crystal; theory; remark; ΔE (surface-bond-breaking vs lowest-energy intact configuration) [eV]
6-atom Mn cluster on TiN(111) terminated by a complete NH layer at the positions of the next N layer; r2SCAN+rVV10; "an idealized termination; this method missed its lab check; reactions weren't searched for, so a lower one may exist"; -2.17
Rh3 adsorbed on CH3-terminated α-cristobalite SiO2(101) (4.9 Si-CH3/nm²); r2SCAN+rVV10; "this method missed its lab check; reactions weren't searched for, so a lower one may exist"; -0.99
cluster of 5 Ti atoms on adsorbate-free Si(100) in the p(2×2) buckled-dimer reconstruction; r2SCAN+rVV10; "this method missed its lab check; reactions weren't searched for, so a lower one may exist"; -0.64
Mo_2 on β-Mo2N-structured tetragonal W2N(001), bare surface; GGA-PBEsol; "the surface is metastable, as it has a lower form; the same calculation in r2SCAN+rVV10 missed its lab check; reactions weren't searched for, so a lower one may exist"; -2.33
Co_2 supported on the 0.25 ML (2×2) phase of hcp-bound O on Ru(0001); r2SCAN+rVV10; "the slab's magnetism may be an artefact; this method missed its lab check; reactions weren't searched for, so a lower one may exist"; -0.52
a 6-atom Mo cluster on θ-TaN(0001), with a full layer of NH in the places of the next N; GGA-PBEsol; "an idealized termination; the same calculation in r2SCAN+rVV10 missed its lab check; reactions weren't searched for, so a lower one may exist"; -2.96